Simulation summary

Task: estimate the r²SCAN result for ordered LaNiGe0.5Si0.5(11-20) surface (P-6m2) (6.1 Å thick layer).
Answer: work function 3.33 eV